| compound | space group | theory | remark | result |
|---|---|---|---|---|
| interface between Be3Hf and a-Al2O3 | - | r²SCAN with HSE06 band edges | a learned potential made the glass; doubtful | barrier height Φ_Bp 4.63 eV |
| 2D heterostructure BiTeBr/GeH | - | r²SCAN+rVV10 | unreliable, as it has next to no gap | binding energy per unit area 7.12 meV/Å²; vertical distance between the layers 2.64 Å; potential step due to the interface dipole -0.0154 eV |
| silver metasilicate | P2_12_12_1, orthorhombic | HSE06 | - | computed energy gap 2.02 eV |
| HfSiS (001) [P4/nmm] on top of Ge (100) [Fd-3m] | - | r²SCAN+rVV10 | this method failed a lab check: work of separation | interface separation energy 0.714 J/m² |